iron arsenide FeAs₄ in No. 15, (001) face, film 14.8 angstroms in thickness; GGA-PBEsol (remark: doubtful); surface energy: 0.71 J/m²
ruthenium germanide RuGe in No. 221, (110) face, film 4.3 angstroms in thickness; r²SCAN (remark: doubtful: it includes the strain energy of another functional's geometry); surface energy: 1.53 J/m²
calcium cadmium aluminum arsenide Ca₂Cd₂AlAs in No. 174, point defect Pb_{As} (next to 3 Ca and 6 Cd), 1 in every 6 substituted; GGA-PBEsol (remark: doubtful); substitution energy: 0.68 eV
Ni2GeSi in Pmn21; AM05; density of states within about 0.2 eV of the Fermi level: 0.279 states/eV per atom